Computed values

At the r2SCAN level, SrPt2As2 (P21/c) shows a heat of formation of -0.9 eV atom⁻¹.
At the HSE06 level, Cu2HgSnSe2S2 (C2) shows a heat of formation of -0.4 eV atom⁻¹.
According to r2SCAN, Ni4Al (#87) has a heat of formation of -0.3 eV atom⁻¹.
At the r2SCAN level, CaSc2Se4 (#227) shows a heat of formation of -2.0 eV atom⁻¹.